Calculated properties

elementary step Al(dmap)I2* → AlI2* + dmap* on NiAl(100) (Al termination), dmap: 1-dimethylamino-2-propoxide / rev-vdW-DF2 (remark: this method missed its lab check; close to its periodic image, so may depend on the cell's size) / transition-state energy relative to the adsorbed reactant: 0.70 eV / saddle-point energy with respect to the gaseous reactant: -2.24 eV
heavily doped GaP (F-43m) with 1.56% substitution of Ga by Mg ([Mg] = 3.9×10²⁰ cm⁻³), periodic array of neutral dopants, at the undoped r2SCAN lattice, no spin-orbit coupling / r2SCAN (remark: not checked against measurements) / p/N_A: 1